Computed values

Calculations on Al2InAg8 (P-1, #2) with r2SCAN yield an Ag–Al nearest-neighbor distance of 2.57 Å, an Ag–In nearest-neighbor distance of 2.73 Å and a closest Ag–Ag contact distance of 2.79 Å.